Simulation summary

compound  case  theory  C-H bond length in the transition state (breaking bond) [Å]  abs(ν_imag) at the TS, rigid slab [cm-1]  net adsorbate charge at the transition state from Bader analysis [e]  zero-point vibrational energy correction to the forward reaction barrier [eV]
formation of cyclo[C(CHCH)CHCHCHCH]* and H* from cyclo[C(CHCH2)CHCHCHCH]* on the Rh(100) facet  -  rev-vdW-DF2  1.62  786  -0.37  -0.15
the reaction CH3CH2OH* → CH2CH2OH* + H* on Ru(0001) precovered with 1.3 hfac per nm²  1.59 nm² cell, hfac: hexafluoroacetylacetonate  rev-vdW-DF2  1.55  971  -0.04  -0.16